formula, space group, theory, result
tetragonal ZrTi2Pt4Sb4, #121, DFT (r2SCAN), electron Frohlich coupling 0.216; electron polaron binding 5.4 meV; electron polaron mass 0.87 m_e; mean longitudinal polar phonon 25 meV
trigonal LiBF4, #152, DFT (r2SCAN), electron Frohlich coupling 4.95; electron polaron binding 283 meV; electron polaron mass 2.7 m_e; hole Frohlich coupling 31.3; mean longitudinal polar phonon 53 meV
triclinic K2U3O8(TeO3)2, #2, DFT (r2SCAN), electron Frohlich coupling 20.5; hole Frohlich coupling 7.12; mean longitudinal polar phonon 42 meV
Ba3AlS4Cl, Pnma, r2SCAN+rVV10 and r2SCAN, electron Frohlich coupling 3.02; electron polaron binding 88 meV; electron polaron mass 1.5 m_e; hole Frohlich coupling 4.38; hole polaron binding 130 meV; hole polaron mass 6.0 m_e
rhombohedral Sr3YRhO6, #167, DFT (r2SCAN), electron Frohlich coupling 5.57; mean longitudinal polar phonon 53 meV
rhombohedral SrHf(BO3)2, #148, DFT (r2SCAN), electron Frohlich coupling 4.42; electron polaron binding 291 meV; electron polaron mass 4.5 m_e; hole Frohlich coupling 5.09; hole polaron binding 339 meV; mean longitudinal polar phonon 63 meV
monoclinic CuC4ONH7Cl, #12, r2SCAN+rVV10 and r2SCAN, electron Frohlich coupling 2.84; electron polaron binding 87 meV; electron polaron mass 6.3 m_e; hole Frohlich coupling 4.46; hole polaron binding 141 meV; mean longitudinal polar phonon 29 meV
monoclinic Ba2Cu3VS6, #15, DFT (r2SCAN), electron Frohlich coupling 3.48; electron polaron binding 63 meV; electron polaron mass 6.3 m_e; hole Frohlich coupling 2.61; hole polaron binding 46 meV; hole polaron mass 2.3 m_e